Relaxed structures from a DFT study of these cases:
- bulk polar (Pca21) ZrO2; stress-free
- bulk hcp Ru; stress-free
- a shorted capacitor of polar (Pca21) ZrO2 (111) between Ru(0001) electrodes; 8 cation planes thick, hcp Ru strained to fit the film, abrupt single-domain model

They can include metastable forms, forms that only their symmetry keeps from distorting, and reference structures, such as a clean host or a free molecule. Many lattices were held, and may come from another functional. Learned potentials proposed many of the starting structures, and made any amorphous part.

A periodic stack of film and electrode (64 O, 42 Ru and 32 Zr atoms), relaxed in r2SCAN+rVV10 with its third lattice vector free:
138
Lattice="-3.5037 6.2559 0 -7.3049 0 0 -1.8215 -0.5908 36.8053" pbc="T T T"
Zr -8.96 3.224 0.124
O -3.523 1.991 0.463
O -6.914 2.919 0.939
O -9.039 5.416 0.923
O -0.622 0.412 1.701
O -4.574 3.789 1.894
O -3.315 -0.005 2.063
O -9.13 3.212 2.243
O -5.478 1.168 2.79
Zr -3.539 2.054 2.751
Zr -7.285 2.105 2.882
Zr -8.681 5.294 2.984
Zr -5.155 5.358 3.073
O -6.953 4.119 3.488
O -1.72 1.221 3.817
O -3.188 5.107 3.877
O -4.09 2.561 4.636
O -8.073 5.87 4.947
O -6.837 2.129 5.074
O -5.332 5.347 5.214
O -8.985 3.305 5.708
Zr -7.013 4.16 5.75
Zr -3.484 4.237 5.85
Zr -1.378 1.167 5.921
Zr -5.151 1.243 6.025
O -6.956 -0.007 6.445
O -3.184 0.996 6.84
O -5.199 3.35 6.781
O -7.583 4.671 7.626
O -8.083 1.746 7.898
O -3.029 4.26 8.033
O -5.332 1.221 8.163
Zr -7.017 0.041 8.705
O -5.184 5.432 8.672
Zr -3.486 0.114 8.808
Zr -4.879 3.3 8.891
Zr -8.653 3.372 8.994
O -3.159 2.124 9.413
O -8.706 5.486 9.746
O -6.685 3.112 9.806
O -7.587 0.546 10.585
O -4.281 3.875 10.863
O -3.03 0.131 10.993
O -8.836 3.352 11.128
O -5.183 1.306 11.634
Zr -3.215 2.165 11.667
Zr -6.988 2.24 11.771
Zr -8.385 5.428 11.856
Zr -4.854 5.5 11.958
O -6.662 4.253 12.378
O -8.711 1.357 12.704
O -10.192 5.249 12.771
O -3.792 2.674 13.551
O -7.777 6.015 13.824
O -6.533 2.254 13.949
O -5.038 5.478 14.097
O -8.69 3.444 14.557
Zr -6.728 4.29 14.633
Zr -10.5 4.362 14.738
Zr -8.387 1.31 14.808
Zr -4.854 1.378 14.919
O -6.66 0.121 15.34
O -2.883 1.134 15.743
O -4.923 3.482 15.68
O -7.325 4.819 16.507
O -7.743 1.937 16.73
O -10.038 4.347 16.906
O -5.025 1.364 17.072
O -4.889 5.558 17.529
Zr -6.727 0.162 17.555
Zr -3.206 0.22 17.684
Zr -4.564 3.417 17.786
Zr -8.344 3.485 17.915
O -2.808 2.236 18.338
O -8.473 5.611 18.637
O -6.376 3.365 18.73
O -7.419 0.854 19.308
O -3.853 4.068 19.711
O -2.798 0.196 19.842
O -8.512 3.536 20.121
O -4.841 1.55 20.364
Zr -2.934 2.29 20.564
Zr -6.717 2.299 20.661
Zr -8.047 5.568 20.721
Zr -4.585 5.623 20.752
O -6.25 4.38 21.338
O -6.444 -0.3 21.408
O -8.518 1.41 21.468
Ru -5.631 4.676 23.386
Ru -10.111 5.662 23.438
Ru -4.071 0.347 23.484
Ru -8.737 1.252 23.48
Ru -6.051 2.092 23.538
Ru -3.51 2.963 23.459
Ru -8.155 3.869 23.509
Ru -8.263 -0.322 25.451
Ru -5.614 0.571 25.532
Ru -3.007 1.498 25.527
Ru -7.656 2.368 25.529
Ru -5.03 3.273 25.532
Ru -9.721 4.152 25.503
Ru -7.079 5.065 25.505
Ru -4.058 0.293 27.61
Ru -8.74 1.171 27.597
Ru -6.104 2.079 27.615
Ru -3.479 2.982 27.615
Ru -8.156 3.875 27.606
Ru -5.518 4.775 27.594
Ru -10.217 5.65 27.595
Ru -8.262 -0.325 29.738
Ru -5.612 0.576 29.728
Ru -3.009 1.473 29.738
Ru -7.676 2.361 29.718
Ru -5.037 3.273 29.748
Ru -9.723 4.145 29.737
Ru -7.067 5.054 29.752
Ru -8.751 1.185 31.811
Ru -6.109 2.079 31.81
Ru -8.128 3.853 31.832
Ru -10.18 5.657 31.811
Ru -4.073 0.272 31.868
Ru -10.806 2.952 31.864
Ru -5.526 4.759 31.896
Ru -8.147 -0.22 33.845
Ru -5.616 0.553 33.834
Ru -7.638 2.368 33.799
Ru -9.685 4.122 33.805
Ru -2.984 1.407 33.868
Ru -5.087 3.25 33.919
Ru -7.158 5.007 33.958
O -9.662 3.891 35.77
O -7.442 0.456 35.933
O -2.87 1.024 35.902
O -5.11 3.601 36.02
O -7.299 4.758 36.321
Zr -7.009 2.588 36.677
Zr -9.168 5.632 36.74
Zr -5.336 5.612 36.654
